With DFT (r2SCAN), we obtain for Nb diffusing interstitially in vanadium aluminium carbide (V2AlC) in #194 a magnetic moment of Nb (at the transition state) of 0 μB, a relaxation volume (at the transition state) of 22.3 Å³, a shortest Nb-Al distance (at the transition state) of 2.42 Å and a shortest Nb-V distance (at the transition state) of 2.46 Å.